formula, space group, case, method, strain energy per atom [meV/atom], average in-plane stress (tensile positive) [GPa]
TaMo3S7Te, Cm, -1.5% biaxial strain in the (100) plane, vdW-DF-cx, 6.516, -3.702